When an O atom (in COS; bonded to C, and to Hf of the surface; accepting an H bond from O) of reacted COS (turned into CHO2S (with OH from the slab, on Hf)) on monoclinic HfO<sub>2</sub>(-111) hydroxylated to 2.3 bridged and 2.3 terminal OH groups/nm² (adsorbed at an areal density of 0.76/nm²) is calculated with r2SCAN on r2SCAN+rVV10 geometries (remark: other products may be lower), the Bader charge of O (ground state) is -1.26 e, the Bader charge of O (with the core hole, counting its charge) is -0.74 e and the adsorbate's gain of Bader electrons with the core hole (which overstates the charge transfer) is 0.32.